- YCu8Ga7O16 [C2/m, no. 12]: r2SCANh energy of formation -1.6 eV/atom